- R-3m TlErS2(0001) on Cmcm Ta3N5(001): r²SCAN+rVV10 interface separation energy 0.416 J m-2, closest atomic contact across the interface 2.84 angstrom, dipole potential step across the interface 0.0674 eV
- cubic GaP(110)/rhombohedral CaPdF6(01-12) interface: r²SCAN+rVV10 with HSE06 band edges VBO (GaP − CaPdF6) 3.65 eV, CBO (GaP − CaPdF6) 1.43 eV
- tetragonal Cu2S(101)/cubic Ge(100): r²SCAN+rVV10 closest atomic contact across the interface 2.38 angstrom, dipole potential step across the interface 0.0418 eV
- YSi/CdZnTe2(001): r²SCAN interfacial energy -0.942 J m-2
- Fm-3m Au(111) on Pnma Ca2Ge(100): r²SCAN+rVV10 closest atomic contact across the interface 2.57 angstrom, dipole potential step across the interface 2.81 eV
- W(110)/ScPO4(100): r²SCAN+rVV10 interface distance d_int 2.09 angstrom
- cubic Li2AgSb(110) with a hexagonal Mg(0001) overlayer: r²SCAN+rVV10 with HSE06 band edges (remark: this method failed a lab check: a barrier's change between two metals on one substrate) barrier height ΦBn 0.710 eV, barrier height ΦBp -0.0452 eV
- δ-TaNi3(001)/tetragonal LaCuOSe(101): r²SCAN+rVV10 (remark: this method failed a lab check: work of separation) interface separation energy 1.81 J m-2
- PbFCl-type LaSF(001)/cubic InP(110) interface: r²SCAN+rVV10 with HSE06 band edges VBO (LaSF − InP) -1.68 eV, CBO (LaSF − InP) -0.713 eV
- trigonal Ni2In3(01-11)/orthorhombic Zn2SnO4(100) [spinel (110)]: r²SCAN+rVV10 (remark: this method failed a lab check: work of separation) interface separation energy 1.40 J m-2
- P63/mmc Hf2S(0001) on Fm-3m YB12(111): r²SCAN+rVV10 interface separation energy 6.20 J m-2, closest atomic contact across the interface 2.19 angstrom, V_CPD -1.25 eV
- hexagonal VP(10-10)/tetragonal Ba2OTe(001): r²SCAN+rVV10 (remark: this method failed a lab check: work of separation) interface separation energy 0.431 J m-2
- V/GaAs(100): r²SCAN interfacial energy 0.214 J m-2
- 3C-Ag(100)/orthorhombic PtO2(110): r²SCAN+rVV10 closest atomic contact across the interface 2.25 angstrom, dipole potential step across the interface -3.03 eV
- I41/a BaMoO4(001) on P63/mmc MoSe2(0001): r²SCAN+rVV10 with HSE06 band edges VBO (BaMoO4 − MoSe2) -2.66 eV, CBO (BaMoO4 − MoSe2) 1.47 eV
- trigonal BaMg2As2(0001) with a fcc Cu(111) overlayer, lattice match 2: r²SCAN+rVV10 with HSE06 band edges (remark: this method failed a lab check: a barrier's change between two metals on one substrate) barrier height ΦBn 0.210 eV, barrier height ΦBp 1.36 eV
- hexagonal Ti(10-10)/hexagonal MgTe(10-10): r²SCAN+rVV10 (remark: this method failed a lab check: work of separation) interface separation energy 1.70 J m-2
- hexagonal Al5C3N(0001)/cubic GaAs(110) interface: r²SCAN+rVV10 with HSE06 band edges VBO (Al5C3N − GaAs) 0.0586 eV, CBO (Al5C3N − GaAs) 1.05 eV
- HoPd5Al2 (I4/mmm): r²SCAN (remark: 4f moments left out) total magnetic moment per atom 0.0 μB per atom
- P63/mmc Ti3Al(10-10) on Im-3m W(100), fit 3: r²SCAN+rVV10 interface separation energy 5.19 J m-2, closest atomic contact across the interface 2.52 angstrom, V_CPD -0.802 eV
- cubic AlP(110) with a face-centered cubic Au(111) overlayer, lattice match 3: r²SCAN+rVV10 with HSE06 band edges (remark: this method failed a lab check: a barrier's change between two metals on one substrate) barrier height ΦBn 0.953 eV, barrier height ΦBp 1.31 eV
- Ti2B (I4/mcm): r²SCAN mass density 4.67 g/cm³, energy above the convex hull of competing phases 167 meV atom⁻¹, cohesive energy per atom 5.61 eV atom⁻¹, density of states at the Fermi energy 0.91 per eV per atom
- Cr(110)/YVO4(100): r²SCAN+rVV10 with HSE06 band edges barrier height ΦBn 0.438 eV
- P-4m2 AlGaAs2(112) [zincblende (110)] on F-43m BP(110): r²SCAN+rVV10 interface separation energy 1.60 J m-2, closest atomic contact across the interface 2.07 angstrom, dipole potential step across the interface -1.00 eV
- cubic Ca(100)/wolframite-type InNbO4(110): r²SCAN+rVV10 (remark: this method failed a lab check: work of separation) interface separation energy 2.85 J m-2
- hexagonal Ta2GaC(0001)/hexagonal BN(0001): r²SCAN+rVV10 (remark: this method failed a lab check: work of separation) interface separation energy 0.740 J m-2
- monoclinic Cu2GeSe3(010)/rhombohedral TiNb3O6(10-11): r²SCAN+rVV10 interface separation energy 0.898 J m-2, closest atomic contact across the interface 1.86 angstrom, dipole potential step across the interface 0.890 eV
- Sc6SiS4 (Cmcm): r²SCAN mass of Mg taken up in step 1 relative to initial sample mass 3.1 %
- 3R-CuCrO2(01-12)/tetragonal ZnSiAs2(101): r²SCAN+rVV10 interface separation energy 0.598 J m-2, closest atomic contact across the interface 2.15 angstrom, dipole potential step across the interface -0.617 eV
- KTaO3/BaSn0.25Ti0.75O3 on Ba0.5Pb0.5Zr0.5Ti0.5O3(001): a dielectric-dependent hybrid with spin–orbit coupling VBO (KTaO3 − BaSn0.25Ti0.75O3) 0.0459 eV, computed energy gap of KTaO3 3.61 eV, computed energy gap of BaSn0.25Ti0.75O3 3.43 eV
- cubic ZnSe(110)/rhombohedral Sr2NBr(10-14): r²SCAN+rVV10 interface separation energy 0.726 J m-2, closest atomic contact across the interface 1.89 angstrom, dipole potential step across the interface 2.06 eV
- cubic InP(110)/tetragonal CaO2(001): r²SCAN+rVV10 interface separation energy 1.13 J m-2, closest atomic contact across the interface 1.57 angstrom, dipole potential step across the interface 0.622 eV